PBEsol+SOC run on EuPtGe3 (I4mm), (100) surface, 6.7 Å film finished: vacuum work function = 4.14 eV
PBEsol run on hexagonal Y₃InO (yttrium indium oxide) (P6₃/mmc), La replacing Y (La_Y), 16.7% La finished: DOS within ~0.4 eV of EF = 0.823 states/eV per atom
LDA run on Ti2CF2, sheet finished: DOS within ~0.4 eV of EF = 0.338 states/eV per atom
BEEF-vdW run on SiTe2 (C2/c), In substituting for Si, 1 in 12 finished: calculated largest energy gap near the Fermi level = 0.248 eV, calculated gap between the highest occupied and lowest unoccupied levels = 0.000 eV
r2SCAN run on Cs2TlSb (Imm2), (010) surface, 9.4 Å film finished: ionization potential = 2.16 eV
r2SCAN run on Sr2Cu (Pnma), (010) surface, 4.3 Å film finished: vacuum work function = 2.50 eV
N12 run on tetragonal MgSc₂Ge₂ (magnesium scandium germanide) (P4/mbm), (101) surface, 12.0 Å film finished: DOS within ~0.2 eV of EF = 0.499 states/eV per atom
r²SCAN+D3(BJ) run on monoclinic SbSe₄Ti (C2/m), ultrathin sheet, 1 layer finished: average nearest-neighbor distance = 2.598 angstrom, z_max − z_min of the atomic positions = 3.128 angstrom, lattice parameter along the a axis = 3.693 angstrom, lattice parameter b = 6.579 angstrom
PBEsol run on SrCo₄Ge₆ (strontium cobalt germanide), thin film exposing the (001) face, about 8 Å thick (on the ordered crystal's own axes), with Sn for the outermost Ge finished: DOS within ~0.2 eV of EF = 0.524 states/eV per atom
HSE06 run on monoclinic Ir-Cu compound IrCu (C2/m), (100) surface, 17.1 Å film finished: DOS within ~0.2 eV of EF = 0.737 states/eV per atom
PBEsol run on tetragonal Fe-Pt-Pd compound Fe₅PtPd₄ (P4/mmm), (101) surface, 10.6 Å film finished: DOS within ~0.2 eV of EF = 0.793 states/eV per atom, spin polarisation near the Fermi level = -58.90 %, largest atomic spin magnetic moment = 3.061 μ_B
r2SCAN run on Mg2YBiO6 (R3), neutral Y vacancy, 40-atom cell finished: total magnetic moment per cell = 3 μ_B, largest atomic spin magnetic moment = 0.723 μ_B